HSE06 run on La2Pb4O7 (P-1) finished: computed band gap E_g = 3.13 eV
r²SCAN run on La2IrSn (P21/m) finished: ΔE_f = -0.83 eV atom⁻¹
r2SCAN shifted to the HSE06 gap with spin–orbit coupling run on BiCaCs (P4/nmm) finished: refractive index extrapolated to infinite wavelength = 2.66, electronic contribution to the dielectric constant = 7.06, n(589 nm) = 3.43, birefringence Δn at long wavelengths = 0.010, Δn at 589 nm = 0.035, E_onset (direct absorption, α = 1/μm) = 1.51 eV
r2SCAN+rVV10 run on IrPd3Se8 (R-3m) finished: mean Pd Bader volume = 15.4 Å3, mean Ir Bader volume = 17.0 Å3, mean Se Bader volume = 24.4 Å3